DFT results

sinoite (Si2N2O), copper-on-silicon substitution, charge 0, spin 3/2, about C1 symmetry, nucleus: Cu with 1 O at 1.81 Å and 3 N at 1.87 to 1.89 Å, part of the defect and with the most spin by PBEsol on HSE06 geometries -> net spin within the atom's Voronoi cell 0.890 electrons
glassy InGaZnO4, Ga atom (bonded to 4 O; 2.42 Å from the defect) at interstitial H (charge +1; as a hydroxyl; nearest metals Zn at 2.3 Å, Ga at 2.4 Å, Zn at 2.8 Å, In at 3.0 Å and Ga at 3.1 Å) by HSE06 on r2SCAN geometries (remark: such values missed their lab check; a learned potential made the glass; the structure isn't a minimum in HSE06; includes a lasting rearrangement of the glass) -> ⁷¹Ga quadrupole coupling constant (C_Q) -2.3 MHz
the gas-phase dissociative ionization e⁻ + InEt2Cl → InEtCl + C2H5⁺ + 2 e⁻ by B2GP-PLYP-D3(BJ)//ωB97X-D3(BJ) (remark: not checked against measurements) -> thermodynamic threshold energy at 0 K 10.41 eV
4H-SiC, platinum-on-carbon substitution, polytype 4H, cubic (k) C site, charge state +2, N_def = 1E20 cm^-3, direction-averaged, carrier scattering of phonons omitted by PBEsol (partly with r2SCAN force constants) + T-matrix and Boltzmann transport (remark: the same calculation in r2SCAN missed its lab check on dopants that give free carriers; the defect's scattering is probably a little low; from a small supercell, whose images affect the defect strongly) -> κL (300 K, defect IFC perturbation only) 205 W m⁻¹ K⁻¹
gas-phase conversion of BCl3 to BCl2SiCl3 via silylation by Si2Cl6 with release of SiCl4 by transition-state theory with Eckart tunneling on ωB97M-V//ωB97X-D3(BJ) (remark: not checked against measurements) -> log₁₀ of the rate coefficient in cm³ molecule⁻¹ s⁻¹ at 100 °C in the high-pressure limit -49.1, log₁₀ of the rate coefficient in cm³ molecule⁻¹ s⁻¹ at 200 °C in the high-pressure limit -42.0, log₁₀ of the rate coefficient in cm³ molecule⁻¹ s⁻¹ at 300 °C in the high-pressure limit -37.3, log₁₀ of the rate coefficient in cm³ molecule⁻¹ s⁻¹ at 400 °C in the high-pressure limit -33.9
interstitial H near the interface of SiO2 on Si(001) under 1.5% biaxial compression, distance to interface 1 = 5.7 Å, in a-SiO2, CN(O) = 1 at q = +1, CN(Si) = 1 at q = -1 by HSE06 (remark: one site in one model; one charge is only metastable; this method missed its lab check) -> Et − Ev (+1/0), Si 1.58 eV, EC − Et (+1/0, Si) -0.63 eV, E(+1/0) − EV, with EV of amorphous SiO2 5.44 eV, thermodynamic transition level (+1/0), energy below the conduction band minimum of amorphous SiO2 2.04 eV
amorphous phase of In-Ga-Zn-O with 2:2:1 cation stoichiometry, In atom (bonded to 6 O at 2.12 to 2.34 Å) (the lower in coupling of 2 such), defect-free quenched configuration #7 by r2SCAN (remark: such values missed their lab check, which had only other elements; a learned potential made the glass) -> ¹¹⁵In NQCC (C_Q) 123 MHz, quadrupole asymmetry parameter η 0.57
borophosphosilicate glass (Si28B6P4O75, B:P:Si = 3:2:14), reaction Si-O + H2O → Si-OH + H-O of one molecule with one Si-O bond, one representative site, d(Si–O) = 1.64 Å, ∠Si–O–Si = 128°, attacked Si bound to 4 O, leaving O to 2 Si by r2SCAN+rVV10 (remark: this method missed its lab check on reaction energies; the glass is a bond-switching model) -> ΔrG at 25 °C and gas partial pressures of 1 bar each 0.56 eV, ΔrG at 400 °C and gas partial pressures of 1 bar each 1.16 eV, ΔrG at 900 °C and gas partial pressures of 1 bar each 1.91 eV
the reaction Mo(HF)(NH)F3* → Mo(NH)F3* + HF* on Mo/N-terminated β-Mo2N(001) by optB88-vdW//rev-vdW-DF2 (remark: this method puts whole depositions too far uphill) -> ΔrE for separately adsorbed species -0.09 eV
amorphous phase of In-Ga-Zn-O with 5:1:3 cation stoichiometry, In atom (bonded to 5 O; to 6 O without the defect; 2.56 Å from the defect) at an O vacancy (charge +2; the missing O was bonded to 3 In; nearest metals In at 2.3 Å, In at 2.6 Å, In at 2.6 Å, Zn at 2.9 Å and In at 2.9 Å) by LAK on r2SCAN geometries (remark: such values missed their lab check, which had only other elements; a learned potential made the glass) -> ¹¹⁵In NQCC (C_Q) 222 MHz
RhSi in Pnma, O trapped at a vacancy of Rh, O next to 3 Si, including the vacancy's formation, O taken from H2O with release of H2, removed Rh referred to the pure element by r2SCAN (remark: not checked against measurements) -> solution energy E_sol excluding zero-point energy 2.75 eV, heat of solution with zero-point correction 2.54 eV
NbCuTe2 in P21/m, no. 11, r2SCAN-optimized geometry with lattice parameters b < a < c by PBEsol -> ρλ product (constant mean free path, from the direction-averaged conductivity) 38.4 ×10⁻¹⁶ Ω m²
an O vacancy near the interface of amorphous HfO2 on amorphous InGa3Zn2O8, 0.7 Å into the amorphous InGa3Zn2O8 from interface 1, at a site bonded to 1 Ga + 1 Hf + 1 Zn by r2SCAN (remark: one site in one model; shallow levels aren't counted; a nearby site is lower; a lower state of another sort isn't counted; a lower structure may be missing) -> stable charge state across the a-InGa3Zn2O8 band gap 2 e
gaseous (N,N'-diisopropylacetamidinato)copper dimer ([Cu(iPr-amd)]2), C atom (bonded to H, N and 2 C; one of 4 alike), molecule in vacuo by PBEsol ΔSCF on r2SCAN+rVV10 geometries (remark: its lab check passed, but lacked some of these elements) -> C 1s photoelectron peak position on a vacuum-referenced binding-energy scale calibrated with one experimental line 290.89 eV, C 1s BE shift from C with 4 bonded H neighbors in CH4 vapor 0.05 eV
Ir in Fm-3m, randomly placed interstitial C atoms, 12.0 per 100 lattice sites, atoms at rest, averaged over directions by LDA + Kubo-Greenwood on PBEsol geometries (remark: not checked against measurements; spin-orbit coupling, which is left out, would probably raise it) -> residual (zero-temperature) resistivity 24.6 uOhm cm, specific residual resistivity of the defects ρ0/c 2.0 μΩ cm per % of sites
NiSi2 in Fm-3m, interstitial H by LAK + defect scattering theory (remark: not checked against measurements; the real crystal may never be dilute in its defects; another form may be the real one) -> residual resistivity per atomic percent in the dilute limit 0.570 μΩ cm per at.%
w-AlN:Y with Y at 33.3% of cation sites, single-domain (0001) epitaxial film, -2% biaxial strain, alloy modeled by one Al32Y16N48 SQS by r2SCAN (remark: the same calculation in r2SCAN+rVV10 missed its lab check) -> out-of-plane d33,f of a substrate-clamped film 6.15 pm/V
SiO2(101) (α-cristobalite) with a surface hydroxyl density of 4.9 nm⁻² in the form of single silanols, etch step (*O)3Si(OH) + H2O(g) + H2O(g) → (*O)2Si(OH)2 + *OH + H2O(g) (H2O breaking the Si-O back bond, with a second H2O as the proton's relay), surface area of 1.63 nm² per cell by r2SCAN+rVV10 -> length of the newly formed Si-O bond in the product 1.64 Å, length of the newly formed O-H bond in the product 0.97 Å
baddeleyite-type HfO2, native hafnium interstitial, total magnetization (μB): 1 for q = +3, 0 for q = +2 by r2SCAN (remark: the host also self-traps holes; such energies were too low in their lab check) -> vertical photoluminescence energy for hole capture at charge +2 2.33 eV, vertical optical transition energy for hole ionization at q = +3 3.82 eV
wurtzite ZnO in P63mc, no. 186, selenium-on-oxygen substitution, net charge 0 e by r2SCAN (remark: such values missed their lab check, which had only other elements) -> average initial-state Zn 2p core-level shift (CLS, binding-energy scale) from pristine bulk for 3 atoms in the shell 2.3 Å from the defect center, lower in value of the shell's 2 environments 0.49 eV, initial-state ΔEB(Zn 2p) w.r.t. perfect crystal (one atom at r = 2.3 Å from defect center, higher-valued of 2 site types at this r) 0.52 eV, initial-state Zn 2p core-level shift ΔEB with respect to the perfect crystal for the atom at 3.2 Å from the defect centre 0.07 eV
TiSi2 in Fddd, no. 70, suspended (001)-oriented film, 2.34 nm in thickness,, thickness of 11 atomic layers, lattice parameters ordered a < b < c by PBEsol on rescaled r2SCAN geometries (remark: not checked against measurements) -> excess energy with respect to bulk at 0 K 0.158 eV per atom, (E − E_bulk)/A at 0 K (A the nominal surface area) 2.14 J m-2
pristine CoSi2(111) terminated by a complete Si–Co–Si triple layer, S atom (bonded to O and 2 Cl, and to Co of the surface) of intact adsorbed SOCl2, surface coverage 0.91 nm⁻² by PBEsol ΔSCF on r2SCAN+rVV10 geometries (remark: not checked against measurements; at best metastable, as a reacted form is lower) -> S 2p3/2 CLS after adding the surface's pre-adsorption work function (ref. S bonded to O and 2 Cl in SOCl2 gas) -3.54 eV
O vacancy near the interface of SiO2 on Si0.75Ge0.25(001) strained to Si, 0.1 Å into the amorphous SiO2 from interface 1, total charge 0, reaction: Si-Si + H2O → Si-OH + H-Si by r2SCAN (remark: one path at one site in one model; not checked against measurements) -> relative energy of the initial state (zero: separated neutral site and H2O gas molecule) 0.11 eV, TS energy referenced to the separated reactants, neutral site and gas-phase H2O 1.65 eV, formation energy of the final state from the neutral site and gas-phase H2O -1.04 eV
unsupported 6-cation-layer Hf0.5Zr0.5O2 (-111) slab cleaved from the monoclinic P21/c phase, Hf and Zr in alternate planes, bare, doped with 2 Y for Hf and 1 O vacancy per 44 Å² cell, dopants in the second cation layer by LDA on r2SCAN+rVV10 geometries (remark: not checked against measurements; includes a move of the O vacancy to the surface) -> solution energy relative to bixbyite Y2O3 and monoclinic HfO2 0.081 eV per Y, change in vacuum-level discontinuity on dopant incorporation (surface near the dopants minus remote surface) -0.71 eV
B2 AlRh in Pm-3m, no. 221 by TASK (remark: not checked against measurements) -> G/A (ballistic) across (001) 0.484 ×10¹⁵ S/m², G/A (ballistic) across (110) 0.428 ×10¹⁵ S/m², G/A (ballistic) across (111) 0.434 ×10¹⁵ S/m², orientation-averaged ballistic conductance per unit area 0.447 ×10¹⁵ S/m²
amorphous phase of In-Ga-Zn-O with 4:1:1 cation stoichiometry, 12 Zn atoms, defect-free quenched configuration #2 by LAK on r2SCAN geometries (remark: such values missed their lab check; a learned potential made the glass) -> mean absolute ⁶⁷Zn quadrupolar coupling constant C_Q over all sites 31.0 MHz, mean absolute ⁶⁷Zn quadrupolar coupling constant C_Q over the 6 sites coordinated by 4 O atoms 28.5 MHz, mean absolute ⁶⁷Zn quadrupolar coupling constant C_Q over the 3 sites coordinated by 5 O atoms 25.9 MHz
the gas-phase dissociative electron attachment e⁻ + ScCl3(CO) → ScCl2(CO) + Cl⁻ by r2SCAN-D4//ωB97X-D3(BJ) (remark: not checked against measurements) -> thermodynamic threshold energy at 0 K 1.07 eV
zinc-blende AlAs in F-43m, Mn on Al's site by r2SCAN with HSE06 band edges (remark: this method missed its lab check on levels) -> zero-phonon line energy E_ZPL for capture of an electron by the defect with charge 0 1.38 eV, Franck–Condon shift for electron capture at charge 0 0.17 eV, average phonon energy for electron capture in charge state 0 40 meV, lower bound on the Huang–Rhys factor S for electron capture in charge state 0 4.2, classical barrier for electron capture by multiphonon emission at a center of charge 0 2.22 eV, full width at half maximum of the emission band at 300 K for electron capture at charge 0 0.24 eV
bare Ru(0001), reaction Ru(EtCp)(dmpd) → C14H19Ru* + H* (by C-H scission; Ru(EtCp)(dmpd) = (2,4-dimethylpentadienyl)(ethylcyclopentadienyl)ruthenium) at a full inhibitor layer of 3-hexyne (bound by hexyne → C6H9* + ½ H2; 3.2 per nm²), less one molecule per cell,, 1.57 nm² cell by rev-vdW-DF2//r2SCAN+rVV10 (remark: not checked against measurements; an unconfirmed saddle) -> ΔE‡ relative to the separated reactants 0.95 eV, transition-state energy relative to the adsorbed state 1.49 eV, ΔETS, inhibited minus uninhibited surface, each at its best site 2.12 eV
the gas-phase dissociative ionization e⁻ + RhF(NH2) → RhF + NH2⁺ + 2 e⁻ by ωB97M-V//ωB97X-D3(BJ) (remark: not checked against measurements; a ground state's spin is unsure) -> thermodynamic threshold energy at 0 K 13.79 eV
gas-phase reaction e + IrOCl → IrCl + O⁺ + 2e by r2SCAN-D4//ωB97X-D3(BJ) (remark: not checked against measurements) -> thermodynamic threshold energy at 0 K 19.23 eV
a Si vacancy near the interface of SiO2 on 4H-SiC(11-20), 3.8 Å into the 4H-SiC from interface 2, at a site bonded to 4 C by HSE06 (remark: one site in one model; one charge is only metastable; this method missed its lab check) -> Fermi level above the 4H-SiC VBM at which charge states -3 and -4 have equal formation energy 3.37 eV, energy of the 4H-SiC CBM above the -3/-4 transition level -0.23 eV, E(-3/-4) − EV, with EV of amorphous SiO2 5.49 eV, thermodynamic transition level (-3/-4), energy below the conduction band minimum of amorphous SiO2 1.99 eV